Simulation summary

PW6B95-D3(BJ)//ωB97X-D3(BJ) predicts that the reactant complex of the gas-phase abstraction ScCp2Cl + H → ScCp2 + HCl (doublet) (remark: not checked against measurements) has a ΔH(298 K) relative to separated reactants of -22.2 kJ mol⁻¹.
hybrid DFT (HSE06) gives the calcium–manganese complex (Ca_Ga–Mn_Ga) in gallium nitride (charge +1, spin 1, about Cs symmetry, nucleus: Mn with 4 N at 1.73 to 1.83 Å, part of the defect and with the most spin) (remark: transition-metal guests' couplings missed their lab check; the orbital term is left out, and may be large) a lowest-magnitude ⁵⁵Mn principal HFCC A_ii of -41.2 MHz, an intermediate-magnitude principal value of the ⁵⁵Mn hyperfine tensor of -71.4 MHz, a largest-magnitude principal value of the ⁵⁵Mn hyperfine tensor of -101 MHz and a core contribution to the isotropic hyperfine coupling A_iso(⁵⁵Mn) of -264 MHz.
DFT (r2SCAN) predicts that MgZnO₂ (Pmc21) with Cl replacing 6.25% of the O atoms, i.e. 2.6×10²¹ Cl atoms per cm³ (ordered alloy, periodic array of neutral dopants, site beside 2 Mg and 2 Zn, at the undoped r2SCAN lattice, site symmetry m) (remark: not checked against measurements; another form is close in energy, and other methods may prefer it) has a relaxed-cell strain along a of 1.500 %, a linear strain along b after variable-cell relaxation of 1.758 %, a c-axis strain ε_c for an unconstrained cell of 1.420 %, a relative change in lattice parameter per unit dopant concentration of 5.89 Å^3 and a calculated change in E_g due only to the lattice strain from the dopants of -0.148 eV.
HSE06 on r2SCAN geometries gives an O atom (bonded to 4 In at 2.15 to 2.32 Å) in a-InZnO (In:Zn = 5:1) (defect-free, quenched sample 6) (remark: such values missed their lab check; a learned potential made the glass) an oxygen-17 quadrupolar coupling C_Q of 1.83 MHz.
DFT (r2SCAN) gives vacancy-mediated migration of zirconium in Ni₂Al₃ (P3̄m1, no. 164) (on Al's site, paired with a vacancy of Al) (remark: not checked against measurements; an upper bound; activation energies built on it missed their lab check) a barrier to migration parallel to the (001) plane of 1.57 eV, an upper bound on the 3D migration barrier of 1.87 eV and a highest saddle-point energy for solute jumps, relative to the most stable solute–vacancy pair of 0.41 eV.
DFT-PBEsol gives the band of the symmetric N-C stretch of CH3 bonded to N (3 modes per cell) at the reacting site after the step Ge-O-H* + Hf(NMe2)4 → Ge-O-Hf(NMe2)3* + HNMe2 (earlier: GeCl4 binds at O-H and loses Cl as HCl, then H2O replaces the grafted group's Cl with OH, releasing HCl (three times)) on low-cristobalite SiO₂(101) (single-silanol coverage: 4.9 nm⁻²) (1.6 nm² cell) (remark: the product may have lower forms) a ⟨d⟩ of the stretching bonds of 1.449 angstrom.
PBEsol on rescaled r2SCAN geometries gives Cᵢ migration in molybdenum mononitride (Pnma, no. 62) (at rest C takes a site of N and pushes that atom out) (remark: not checked against measurements; a lower path may have been missed; reaching this path from the most stable site may cost more) a migration barrier for 3D diffusion without ZPE correction of 4.00 eV and an activation energy for three-dimensional migration including r2SCAN zero-point energy of 3.98 eV.
harmonic transition-state theory on RPBE//rev-vdW-DF2 gives the reaction SiH₃N(CH₃)₂* → N(CH₃)₂* + SiH₃* on Ni/Si-terminated NiSi(111) precovered with 1.7 CH₂CHCH₂ per nm² (1.16 nm² cell) (remark: may be too fast, as any rise to the separated fragments isn't counted) a log10(reaction probability per collision from the gas) at 300 °C, site blocking by the layer ignored of -10.7.
TASK predicts that V_N defect in the interface region of Al₂SiO₅ on GaN(0001) (1.5 Å into the GaN from interface 1, the Ga face, (0001), of GaN against Al2SiO5, at a site bonded to 4 Ga) (remark: one site in one model; the defect moves or rebonds away from this site; the same calculation in HSE06 missed its lab check) has a +1/-1 trap level above the GaN valence band edge of 2.58 eV.
B3LYP-D4/C-PCM gives the first intermediate in the aqueous cleavage of the B-O bond of B(OH)F-OSi(OH)3 (a cluster model of borosilicate glass) by water (helped by NH3) (3 further explicit waters, etchant at 1 mol/L, associative path; at this point: adduct) a length of the B–O bond to the leaving group of 1.435 angstrom.
DFT (LDA) predicts that antipolar orthorhombic (Pbca) HfO2 with Mg on 6.25% of the cation sites and W on 6.25% of the cation sites (stress-free, one quasi-random Hf28Mg2W2O64 cell) (remark: not checked against measurements) has a shortest lattice parameter of the pseudocubic cell of 4.930 angstrom, an intermediate-length cell edge in the pseudocubic setting of 4.990 angstrom and a longest cell edge in the pseudocubic setting of 5.158 angstrom.
B3LYP-D4/C-PCM predicts that oxidative attack of HO₂⁻ on the Ge–H bond of the germanium model cluster Ge(GeH₃)₂(OH)-H in water (3 further explicit waters, etchant at 1 mol/L, one-step oxidation) (remark: this method missed its lab check; ωB97M-V's barriers for Ge and SiGe are far above those from measured etch rates) has a rise in G at 25 °C evaluated between the same two points as the ωB97M-V barrier of 102.6 kJ mol⁻¹.
PBE0-D3(BJ)/SMD//B3LYP-D4 predicts that H₂PO₄⁻-induced splitting of MoO₂(OH)-OMoO₂OH (MoO₃ model cluster) at its Mo–O bond under aqueous conditions (3 further explicit waters, etchant at 1 mol/L, a path on which the metal first binds the new group) (remark: this method missed its lab check; includes the metal's uptake of water; the metal may hold too few waters; forms with a further bridge, which can be much lower, were left out) has a ΔG(separated reactants → product complex) at 25 °C of -28.1 kJ mol⁻¹.
r2SCAN+rVV10 predicts that a Hf₀.₅Zr₀.₅O₂(100) thin-film capacitor (tetragonal P42/nmc phase, Ru(0001) electrodes, short-circuited) (8 cation planes thick, ordered alloy, clamped to the polar phase's lattice, pseudocubic indices, fourfold axis in the plane along the polar phase's long axis, hcp Ru strained to fit the film, abrupt single-domain model, at the wider of its two interfaces) (remark: not checked against measurements; the electrode is strained by up to 5.9%; the film reconstructed here) has an areal number density of film Hf to electrode Ru contacts of 12.6 per nm², a shortest Hf(film)–Ru(electrode) distance of 3.00 angstrom and a mean contact distance between the film's hafnium and the electrode's ruthenium atoms of 3.37 angstrom.
DD-PBE0 on HSE06 geometries gives Ga on Hf's site next to N on O's site in HfZrO4 (Pc) (polar orthorhombic phase, Hf and Zr in alternate (001) planes, charge +1, spin 1/2, on the O site with 2 Hf and 1 Zr at a mean 2.11 Å, about C1 symmetry, nucleus: O with 1 Hf at 2.11 Å, 2 Zr at 2.11 to 2.23 Å and 1 Ga at 2.15 Å, 2.97 Å from the atom with the most spin) an a_iso(¹⁷O) of -2.31 MHz, a ¹⁷O anisotropic hfi parameter (A∥ − a)/2 of -1.14 MHz, a nuclear quadrupole coupling constant of ¹⁷O of -1.60 MHz and a site spin magnetisation (Voronoi-cell integration) of 0.005 electrons.
r2SCAN-D4/SMD//B3LYP-D4 predicts that the SiF₃-CH=CH₂ Si-C bond cleaved by OH⁻ in water (cluster model of an as-made or plasma-treated low-k film) (3 further explicit waters, etchant at 1 mol/L, associative path) (remark: this method missed its lab check; no saddle was found, so a constrained structure stands in for it; in ωB97M-V/SMD it lies below a neighboring minimum, so is no barrier from that side) has a Gibbs free energy of the first transition state (Si-O bond formation and H transfer) relative to the separated reactants at 25 °C of 30.5 kJ mol⁻¹.
LAK ΔSCF on r2SCAN geometries predicts that a Ti atom (bonded to 1 H at 1.75 Å and 6 N at 2.12 to 2.27 Å; bonded to the added H; 4.3 Å into the electrode from the electrode's outer plane) at interstitial H (3.3 Å into the electrode from the electrode's outer plane) in a stack of metal-insulator-metal stack of monoclinic (010) ZrO₂ with (001) TiN electrodes and an additional oxygen dose of 5.5 × 10¹⁴ atoms/cm² (remark: atoms' shifts narrowly missed their lab check; one small model of the interface; a lower structure may be missing) has a Ti 2p core-level shift relative to the same atom in the defect-free structure of -0.01 eV.
r2SCAN-D4/SMD//B3LYP-D4 predicts that Ge–O bond cleavage of the Ge(GeH₃)₃–OGeH₃ cluster (native GeOx model) by HF in water (3 further explicit waters, etchant at 1 mol/L, associative path) (remark: this method missed its lab check; rough, as its top isn't a saddle) has a Gibbs energy of activation at 25 °C taken as the largest increase from the reactants or any preceding minimum of 76.9 kJ mol⁻¹ and a log10(k_Eyring/s⁻¹) per bond at 25 °C with 1 mol/L etchant of -0.7.
rev-vdW-DF2 predicts that CH₃CHOH on Ru(0001) with 0.6 p-cymene nm⁻² preadsorbed (1.59 nm² cell, cymene: p-cymene) has a shortest interfacial C–Ru bond, adsorbate C to surface Ru of 2.14 angstrom, a shortest interfacial O–Ru bond, adsorbate O to surface Ru of 2.25 angstrom, a longest intra-adsorbate C-H bond length of 1.11 angstrom, a r(C–C) within the adsorbate of 1.51 angstrom, an internal C-O bond length of the adsorbate of 1.49 angstrom and an internal O-H bond length of the adsorbate of 0.99 angstrom.
DFT (r2SCAN) predicts that the yttrium–hydrogen complex (Y_Hf–Hᵢ) in monoclinic hafnium oxide (net spin 1 μB at charge -1 and 0 μB at charge -2, in a metastable form at charge -1) (remark: one charge is never the lowest (negative U); the pair isn't bound at some charges; the host also self-traps holes; such barriers missed their lab check, and real ones can be far lower) has a Marcus barrier for valence-band hole capture by the -2 charge state of 0.02 eV.
r2SCAN+rVV10 gives an isolated Ir adatom at a close-packed step edge of Pt(100) (remark: this method missed its lab check on barriers; the adatom is metastable, as it's lower once it enters or rearranges the surface; functionals disagree on its spin) a migration barrier on the upper terrace, by hopping of 1.420 eV, a hop barrier for an adatom attached at the step's foot, moving along the step of 0.971 eV, a step-descent barrier by hopping, from the upper step edge of 1.360 eV, an excess energy of the hop-down transition state over the terrace-hop transition state of -0.016 eV, a descent saddle-point energy for the exchange mechanism, relative to the upper-edge adsorption site of 0.484 eV and an ESB for descent by exchange (descent transition state relative to terrace transition state) of -0.892 eV.
RPBE//r2SCAN+rVV10 predicts that the reaction H2O(g) → O(surface) + H2(g) on O/RuAl(110) with 12.0 O atoms nm⁻² adsorbed on the originally clean surface (1.00 nm² cell) (remark: r2SCAN+rVV10 missed its lab check; a rebuilt layer, which a real surface needn't reach; r2SCAN+rVV10's magnetism here may be an artefact) has an integral reaction energy at this coverage, averaged from zero coverage of -0.75 eV.
LAK on r2SCAN geometries gives an O atom (bonded to 2 Ga and 1 Zn; 3.49 Å from the defect) at an O vacancy holding one H (charge +1; as H on metal; the missing O was bonded to 1 Ga and 2 Zn; nearest metals Zn at 1.7 Å, Zn at 2.0 Å, Ga at 2.9 Å, Ga at 3.0 Å and Ga at 3.4 Å) in a-GaZnO (Ga:Zn = 1:1) (remark: such values missed their lab check; a learned potential made the glass) an oxygen-17 quadrupolar coupling C_Q of 4.36 MHz.
HSE06 on r2SCAN+rVV10 geometries gives yttrium- and fluorine-doped tetragonal Hf₀.₅Zr₀.₅O₂ (space group P42/nmc) with Y on 12.5% of the cation sites and F on 6.25% of the anion sites (stress-free, one quasi-random Hf14Zr14Y4O60F4 cell) (remark: the same calculation in r2SCAN+rVV10 missed its lab check) a ΔE vs. Pca2_1 of 36.3 meV per formula unit.